r2SCAN+rVV10 run on a-Al–Ba–Hf–Sr–O (22.1 at.% Al, 9.2 at.% Ba, 5.4 at.% Hf, 5 at.% Sr and 58.2 at.% O) (remark: a learned potential made the glass) finished: amorphous limit of thermal conductivity (Cahill–Pohl) at 300 K = 0.81 W/m·K, high-temperature minimum thermal conductivity (Cahill model) = 0.89 W/m·K, longitudinal sound velocity = 4.70 km s⁻¹, transverse sound velocity vt = 2.43 km s⁻¹
r2SCAN+rVV10 run on amorphous Hf58Si25Nb17 oxide (remark: a learned potential made the glass) finished: amorphous limit of thermal conductivity (Cahill–Pohl) at 300 K = 0.86 W/m·K, high-temperature minimum thermal conductivity (Cahill model) = 0.94 W/m·K, longitudinal sound velocity = 4.47 km s⁻¹, transverse sound velocity vt = 2.46 km s⁻¹